DFT results

1. regular Si-Si bond with added H and NH2 near the interface of SiO2 on Si(001) (model 2), in the silicon, 1.9 Å away from interface 1: r2SCAN (remark: one site in one model; a lower structure may be missing; not checked against measurements) passivation reaction energy (negative if exothermic) exchanging atoms with H2 molecules and N2 molecules (Fermi level at mid-gap of Si) -0.98 eV, passivation reaction energy (negative if exothermic) from NH3 (Fermi level at mid-gap of Si) 0.01 eV